Calculated properties

According to r2SCAN, Ni solute atom at the [001] symmetric tilt Σ5 (310) grain boundary in face-centred cubic Ag (most stable interstitial site, one solute atom per 1.07 nm²) (remark: this method missed its lab check) has an E<sub>seg</sub> relative to a substitutional site in bulk Ag (negative if bound) of -0.31 eV.